Simulation summary

tetragonal LaAgGa2Al (I-4m2, #119), (100) slab, thickness t = 4.3 Å; SG4; average DOS within approximately ±0.2 eV of the Fermi level: 0.601 states/eV per atom
tetragonal BaCaSb (P4/nmm, #129); DFT (PBEsol); average DOS within approximately ±0.2 eV of the Fermi level: 1.603 states/eV per atom; isotropic shear modulus μ (Hill approximation): 7.37 GPa; Hill-averaged Young's modulus: 20.44 GPa; C11: 46.26 GPa; C12: 20.65 GPa; C13: 21.03 GPa